First-principles data

We ran DFT (PBEsol) on tetragonal ordered W2.5Mo0.5Al [No. 115] and found that its N(E) within ~0.2 eV of E_F is 0.422 states/eV per atom, its G_H is 147.1 GPa, its polycrystalline Young's modulus (Hill) is 371.8 GPa, its elastic stiffness c11 is 527.2 GPa, its elastic stiffness c12 is 127.9 GPa and its elastic stiffness c13 is 135.7 GPa.

We ran BLYP on monoclinic Zr3CN2 [No. 8] and found that its N(E) within ~0.2 eV of E_F is 0.574 states/eV per atom.